{"compound": "N vacancy near the interface of SiO₂ deposited on the polar faces of Al₀.₂₅Ga₀.₇₅N", "system": "interface 2: N-polar Al₀.₂₅Ga₀.₇₅N(0001̄) against SiO₂, site 5.9 Å into Al₀.₂₅Ga₀.₇₅N with 2 Al and 2 Ga neighbours", "method": "HSE06", "remark": "one site in one model; this method missed its lab check", "energy of the +1/0 transition level relative to the valence-band edge of Al₀.₂₅Ga₀.₇₅N [eV]": 3.28, "energy from the +1/0 defect transition level up to the Al₀.₂₅Ga₀.₇₅N CBM [eV]": 0.44, "trap energy ET − EV for the +1/0 transition, with respect to the a-SiO₂ valence band [eV]": 4.24, "energy from the +1/0 transition level up to the amorphous SiO₂ CBM [eV]": 3.23, "energy of the 0/-1 transition level relative to the valence-band edge of Al₀.₂₅Ga₀.₇₅N [eV]": 3.44, "energy from the 0/-1 defect transition level up to the Al₀.₂₅Ga₀.₇₅N CBM [eV]": 0.28}